Calculated properties

LAK on r2SCAN geometries predicts that a Ga atom (with a share of the trapped electrons; neighbours O at 1.81, 1.96 and 1.99 Å; nearest metal Ga at 2.59 Å; 1.46 Å from the defect) at an O vacancy with one H 2.8 Å away (charge -1; as H on metal; the missing O was bonded to 2 Ga and 1 Zn; the metals nearest to the vacant site are Ga at 1.5 Å, Ga at 1.5 Å, Zn at 2.6 Å, Ga at 3.5 Å and Zn at 3.5 Å) in amorphous Ga-Zn oxide (Ga:Zn = 2:1) (remark: such values missed their lab check; a learned potential made the glass; metals trap two of the electrons) has a nuclear quadrupole coupling constant C_Q of ⁷¹Ga of -32.3 MHz and a η (EFG) of 0.34.
r²SCAN gives In diffusion along the Σ11 (113)[1-10] symmetric tilt grain boundary in fcc Cu (remark: this method missed its lab check) a ΔE_sub of In relative to the most stable In state there of 0.00 eV and a ΔE(In_Cu–V_Cu) vs. the lowest-energy In configuration there of 0.49 eV.
optB86b-vdW on r2SCAN geometries gives vacancy-mediated migration of gold in ZrB2 (space group P6/mmm, hexagonal) (Zr-site substitutional–vacancy pair, vacancy also on the Zr site) (remark: the same calculation in r2SCAN missed its lab check; may not be converged with the cell's size) a diffusion activation energy at constant vacancy concentration of 4.18 eV.
HSE06 gives the lithium-aluminum pair (LiZn–AlZn) in InGaZnO4 (space group P2/m, monoclinic) (cation-ordered cell, M = 1 μB at charge +1, M = 0 μB at charge 0) (remark: such barriers missed their lab check, and real ones can be far lower) an electron capture barrier Eb (classical, CCD, initial charge state q = +1) of 0.48 eV.
PBEsol gives Pd_5 cluster on monolayer MoSe2 (without surface reaction) (remark: the same calculation in r2SCAN+rVV10 missed its lab check) a flat-lying to heaped or upright conversion energy of -0.26 eV.
r2SCAN+rVV10 gives an adsorbed Cu monomer on a pseudomorphic Mo double layer on Ru(0001) (remark: this method missed its lab check on metal adatoms; a lower site may have been missed; the adatom is partly embedded, or the surface buckles under it; probably depends on the cell's size; the added element's arrangement is assumed) an E_ads (vs. isolated atom, negative = bound) of -3.821 eV.
PBEsol predicts that a single Co adatom on bare bixbyite In2O3(111) (including any reaction with the surface) (remark: the same calculation in r2SCAN+rVV10 missed its lab check; it reacts with the surface, and a lower structure may well be missing) has a −E_ads, relative to the free atom (positive for stable adsorption) of 4.22 eV.
r²SCAN predicts that (111) cleavage with In replacing Si atoms at the fracture plane in CoSi2 (space group Fm-3m, cubic) (fluorite-type structure, 2.05 In per nm² (1 per 4 primitive surface cells), charge-neutral cell, cleaved between atomic planes 1.53 Å apart, Si-terminated on both sides) has a rigid decohesion energy at an opening of 0.25 Å of 0.353 J/m², a rigid decohesion energy at an opening of 0.45 Å of 0.864 J/m², a rigid decohesion energy at an opening of 0.65 Å of 1.376 J/m², a rigid decohesion energy at an opening of 0.9 Å of 1.926 J/m², a rigid decohesion energy at an opening of 1.4 Å of 2.618 J/m² and a rigid decohesion energy at an opening of 2.2 Å of 2.954 J/m².
harmonic transition-state theory on rev-vdW-DF2 gives the reaction AlCpI* → Al(Cp)* + I* on Al-terminated NiAl(100) (remark: this method missed its lab check on barriers; an adsorbate's ring lies on the surface, and has nearly left its metal) a base-10 logarithm of the forward reaction rate constant in s⁻¹ at 200 °C of 11.0, a base-10 logarithm of the forward reaction rate constant in s⁻¹ at 300 °C of 11.2, a base-10 logarithm of the forward reaction rate constant in s⁻¹ at 400 °C of 11.4 and a log10 kb (s⁻¹ per site, unit coverages) at 300 °C of 8.9.
harmonic transition-state theory on optB88-vdW//rev-vdW-DF2 gives the dissociation of adsorbed Nb(CH3)3Cl2 into adsorbed Nb(CH3)3Cl and Cl on the I-covered, Si-terminated NbSi2(10-12) surface (5.2 I nm⁻²) (in-plane cell area 1.53 nm²) (remark: the same calculation in rev-vdW-DF2 missed its lab check on clean surfaces' barriers; the surface itself rearranges; the layer rearranges into a higher form than its reference, and a lower one may exist; may be too fast, as any rise to the separated fragments isn't counted) a base-10 logarithm of the forward reaction rate constant in s⁻¹ at 200 °C of -15.4, a base-10 logarithm of the forward reaction rate constant in s⁻¹ at 300 °C of -11.5, a base-10 logarithm of the forward reaction rate constant in s⁻¹ at 400 °C of -8.7 and a common logarithm of the reaction probability per surface collision from the gas phase at 300 °C, layer blocking not included of -21.4.
RPBE ΔSCF on r2SCAN+rVV10 geometries gives a C atom (in C6H14NSi; bonded to 3 H and C; one of 4 alike) of reacted SiH3(NiPr2) (split into C6H14NSi (on Pd) and 3 × H (on Pd)) on pristine Pd(111) (adsorbed at an areal density of 0.95/nm²) (remark: not checked against measurements; other products may be lower; the hole is probably overscreened in this small cell) a vacuum-referenced C 1s binding-energy shift (work function of the adsorbate-free surface added) vs. gas-phase SiH3(NiPr2) (C bonded to 3 H and C) of -0.60 eV.
binary-encounter-Bethe (BEB) theory on G0W0 levels//ωB97X-D3(BJ) gives gaseous As(OH)2 (name: dihydroxoarsenic) (remark: this method missed its lab check) a peak value of the total electron ionisation cross-section Q_ion of 7.79 Å².
binary-encounter-Bethe (BEB) theory on G0W0 levels//ωB97X-D3(BJ) gives gaseous Ni(CNMe) (name: (methyl isocyanide)nickel) (remark: not checked against measurements) an electron collisional ionisation rate coefficient in a Maxwellian plasma with kT_e = 2 eV of 1.9e-15 m³/s, an electron collisional ionisation rate coefficient in a Maxwellian plasma with kT_e = 3 eV of 7.8e-15 m³/s, an electron collisional ionisation rate coefficient in a Maxwellian plasma with kT_e = 5 eV of 3e-14 m³/s and an electron collisional ionisation rate coefficient in a Maxwellian plasma with kT_e = 10 eV of 1.1e-13 m³/s.
RPBE//r2SCAN+rVV10 predicts that the reaction Hf* + 4 F* + PMe3(g) → Hf vacancy + HfF4(PMe3)(g) at a top Hf atom (originally bonded to 6 F) on amorphous HfOF2 (a-HfOF2) (surface area of 1.39 nm² per cell) (remark: not checked against measurements; one site of one small amorphous model) has an overall reaction energy, normalized per atom removed of 0.19 eV.
PBEsol on HSE06 geometries predicts that the sulfur-nitrogen pair (SAs–NAs) in zincblende GaAs (space group F-43m, cubic) (charge 0, spin 1/2, about Cs symmetry, nucleus: S with 4 Ga at 2.42 to 2.72 Å, part of the defect, 2.72 Å from the atom with the most spin) (remark: this charge is never the stable one; probably depends on the cell's size) has a CQ(³³S) of 6.73 MHz and a Voronoi atomic spin population ρ of 0.042 electrons.
PBEsol on rescaled r2SCAN geometries gives a free-standing (110) slab, 1.31 nm thick, of Ru2Al3 (space group I4/mmm, tetragonal) (6-layer slab at 300 K, current in the [1-10] direction) (remark: not checked against measurements) a width-normalized ballistic conductance at ΔEF = -0.2 eV of 9.17 G₀/nm, a width-normalized ballistic conductance at ΔEF = -0.1 eV of 8.08 G₀/nm, a width-normalized ballistic conductance at ΔEF = +0.1 eV of 6.79 G₀/nm and a width-normalized ballistic conductance at ΔEF = +0.2 eV of 5.37 G₀/nm.
HSE06 gives interstitial Ta in α-Al2O3 (space group R-3c) (charge 0, spin 1/2, about C1 symmetry, nucleus: Al with 5 O at 1.84 to 2.09 Å, 2.58 Å from the atom with the most spin) a ²⁷Al quadrupolar coupling constant of -15.3 MHz, a quadrupole asymmetry parameter of 0.63, a Voronoi atomic spin population ρ of 0.002 electrons, an integrated s spin density inside the atomic PAW sphere of -0.009 electrons, a PAW-sphere p spin population of the atom of -0.003 electrons and a d-projected spin magnetization within the atom's PAW sphere of 0.002 electrons.
PBEsol on r2SCAN+rVV10 geometries gives a free-standing (211) slab of antipolar orthorhombic (Pbca) Hf0.5Zr0.5O2 with 5 cation layers (Miller indices referred to a 10.0 × 5.2 × 5.1 Å cell, alternating Hf and Zr planes, under +1.5% biaxial strain, clean surfaces) (remark: not checked against measurements) an energy of the equally strained parent crystal relative to the unstrained bulk monoclinic (P21/c) phase of 61.3 meV per cation.
r²SCAN predicts that an O atom (bonded to 4 Zn; 3.32 Å from the defect) at an O vacancy (charge +2; the missing O was bonded to 1 Ga and 3 Zn; nearest metals Zn at 1.8 Å, Zn at 2.1 Å, Zn at 2.3 Å, Ga at 2.5 Å and Zn at 3.2 Å) in amorphous Ga-Zn oxide (Ga:Zn = 1:5) (remark: such values missed their lab check; a learned potential made the glass) has a ¹⁷O NMR quadrupolar coupling parameter C_Q of -1.62 MHz and a η (EFG) of 0.73.
HSE06 on r2SCAN geometries gives an In atom (bonded to 5 O; 2.91 Å from the defect) at an O vacancy (charge 0; the missing O was bonded to 1 In and 3 Zn; nearest metals In at 1.9 Å, Zn at 2.0 Å, Zn at 2.3 Å, Zn at 2.4 Å and In at 2.9 Å) in non-crystalline In-Zn oxide of metal composition In:Zn = 1:1 (remark: such values missed their lab check, which had only other elements; a learned potential made the glass; it may ionize in a larger cell) a ¹¹⁵In NMR quadrupolar coupling parameter C_Q of 310 MHz.
HSE06 gives the titanium-lithium pair (TiGa–LiGa) in monoclinic Ga2O3 (ground-state configuration in each charge state) (remark: the supercell may bias an open shell's anisotropy; its two charges lie on unlike sites or axes; not checked against measurements) a Fermi level above EV at which the stable charge state changes between 0 and -1, for a hydrostatic volume change of -1.5% of 1.198 eV, a Fermi level above EV at which the stable charge state changes between 0 and -1, for a hydrostatic volume change of +1.5% of 1.166 eV, a (0/-1) charge transition level above the VBM at -2% biaxial strain in the (001) plane of 1.168 eV, a (0/-1) charge transition level above the VBM at +2% biaxial strain in the (001) plane of 1.105 eV, an ε(0/-1) − E_VBM under [100] uniaxial stress at -1% strain of 1.154 eV and an ε(0/-1) − E_VBM under [100] uniaxial stress at +1% strain of 1.209 eV.
r²SCAN gives Pb on Ge's site at the Lomer edge dislocation in Ge (space group Fd-3m) (Burgers vector 1/2⟨110⟩, line along ⟨110⟩, glide plane (001), core structure: 5/7 ring, one defect per 16.1 Å of line) (remark: the crystal between the cell's cores is strongly sheared) a nearest-neighbor distance of Pb in bulk, q = 0 of 2.64 Å, a Löwdin charge of Pb in the bulk, charge state 0 of 0.17 e and a ΔV_rel (bulk, q = 0) of 15.2 Å3.
r2SCAN molecular dynamics gives the recoil ejection of Si(OH) from the surface of Si0.5Ge0.5(100):OH,H with OH at the Si and H at the Ge of each dimer, alternating sides of the row (one run with Si(OH) recoiling as a unit at an initial 7.605 eV along the outward normal, bound to the surface by 3 Si–Ge bonds, its Si starting 2.10 Å below the uppermost atom, 1.22 nm² supercell at 0 K) a normal kinetic energy of Si(OH) at 10.3 fs of 6.44 eV, a normal kinetic energy of Si(OH) at 19.3 fs of 4.68 eV, a normal kinetic energy of Si(OH) at 32.8 fs of 2.91 eV, a normal kinetic energy of Si(OH) at 47.8 fs of 2.25 eV, a normal kinetic energy of Si(OH) at 64.3 fs of 1.79 eV and a normal kinetic energy of Si(OH) at 83.8 fs of 1.32 eV.
RPBE gives VN (space group Fm-3m, cubic) (tensile loading in the [110] direction, uniaxial stress state) (remark: not checked against measurements; in r2SCAN the structure is unstable, or nearly so, even before it's strained; earlier instabilities weren't tested) an engineering strain corresponding to the ideal tensile strength of 37.5 %.
r²SCAN predicts that a Ga atom (bonded to 4 O; 3.56 Å from the defect) at an O vacancy holding one H (charge -1; as H on metal; the missing O was bonded to 3 Ga; nearest metals Ga at 1.7 Å, Ga at 1.7 Å, Ga at 1.7 Å, Ga at 3.5 Å and Ga at 3.7 Å) in amorphous 1:4:1 indium-gallium-zinc oxide (remark: not checked against measurements; a learned potential made the glass; metals trap two of the electrons, and in HSE06 such forms are almost never as stable as charge +1; without the cell's charged background, about 0.2 eV higher per unit of positive charge; with the core hole its sign may differ) has an initial-state Ga 1s binding energy relative to the average for gallium in the defect-free film of -0.57 eV and an initial-state Ga 1s core-level shift (CLS) from the same atom's binding energy in the pristine structure of -0.04 eV.
r²SCAN predicts that gallium on the silicon site near the interface of a-SiO2 on a-InGaZnO4 (1.8 Å into the amorphous SiO2 from interface 2, at a site bonded to 4 O, Fermi level at the VBM of amorphous InGaZnO4, against α-Ga and Si) (remark: one site in one model; not converged with the cell's size; not checked against measurements) has a ΔHf (q = -1) of 5.13 eV.
r2SCAN+rVV10 gives the band of the O-H stretch of OH bonded to three Mg (2 modes per cell) at the reacting site after the step O-H* + Hf(NMe2)4 → O-Hf(NMe2)3* + HNMe2 on hydroxylated MgO(111) at a bridging-OH coverage of 13.1 per nm² (in-plane cell area of 0.9 nm²) (remark: not checked against measurements; the product may have lower forms) an infrared intensity per cell for polarization perpendicular to the surface of 5.8 km/mol.
HSE06 on r2SCAN+rVV10 geometries predicts that m-phase ZrO2 (P21/c) containing yttrium at 6.25% and vanadium at 6.25% of all cations (stress-free, Zr28Y2V2O64 SQS supercell, one configuration) (remark: not checked against measurements) has an energy of the highest filled state with respect to the polar Pca2_1 phase's, with the anions as the alignment reference of 0.03 eV and a conduction band minimum relative to that of the polar Pca21 phase (aligned at the anions) of -0.04 eV.
PBEsol ΔSCF on r2SCAN geometries predicts that the yttrium-carbon pair (YHf–CO) in monoclinic HfO2 (charge +3, on the O site with 3 Hf at 2.04 to 2.14 Å, atom: C with 2 O at 1.29 to 1.30 Å, 1 Hf at 2.27 Å and 1 Y at 2.70 Å, part of the defect) (remark: such values missed their lab check; less sure, as charge may have moved towards the hole) has a C 1s core-level binding energy shift relative to interstitial C in charge state +4 of -3.25 eV.
r²SCAN predicts that 2 added F at a regular Si-Si bond near the Si4O5N2/Si(001) interface (0.1 Å into the a-Si4O5N2 from interface 2) (remark: one site in one model; a lower state of another sort isn't counted; not checked against measurements) has a defect passivation energy with chemical potentials set by F2 molecules (Fermi energy at Si midgap, negative if exothermic) of -7.25 eV and a passivation reaction energy (negative if exothermic) from 2 HF, releasing H2 (Fermi level at mid-gap of Si) of -1.61 eV.
r2SCAN ΔSCF on HSE06 geometries gives an O atom (bonded to 1 H at 0.96 Å, 1 Zn at 2.00 Å and 1 In at 2.29 Å; bonded to the added H; 6.0 Å into the amorphous InGaZn4O7 from the interface) at Sn on Zn's site with added H (charge +3; 6.2 Å into the amorphous InGaZn4O7 from the interface) in a stack of amorphous Al2O3 on amorphous InGaZn4O7 (remark: atoms' shifts narrowly missed their lab check; one small model of the interface; includes a wider rearrangement of the stack) an O 1s binding energy shift relative to the average inside the defect-free amorphous InGaZn4O7 of 2.63 eV.
binary-encounter-Bethe (BEB) theory on G0W0 levels//ωB97X-D3(BJ) predicts that gaseous TaF4(OSiMe3) (name: tetrafluoro(trimethylsiloxo)tantalum) (remark: not checked against measurements) has a total cross section for ionization by electron impact at 12 eV of 0.0887 Å², a total cross section for ionization by electron impact at 15 eV of 0.942 Å², a total cross section for ionization by electron impact at 20 eV of 5.14 Å², a total cross section for ionization by electron impact at 30 eV of 12.1 Å², a total cross section for ionization by electron impact at 50 eV of 18.7 Å² and a total cross section for ionization by electron impact at 70 eV of 20.9 Å².